Compound  Space group  Case  Functional  Remark  e²qQ/h (⁹¹Zr) [MHz]  η  Voronoi atomic spin population ρ [electrons]  Site-projected net spin of s character (PAW sphere) [electrons]  p contribution to the site's PAW-sphere spin magnetisation [electrons]  d contribution to the site's PAW-sphere spin magnetisation [electrons]
monoclinic ZrO2  P21/c  Ga on Zr's site next to N on O's site, charge +1, spin 1/2, on the O site with 3 Zr at a mean 2.09 Å, about C1 symmetry, nucleus: Zr with 6 O at 2.03 to 2.30 Å and 1 N at 2.23 Å, 2.23 Å from the atom with the most spin  DFT-HSE06  this charge is never the stable one  -53.2  0.39  -0.011  -0.002  -0.001  -0.009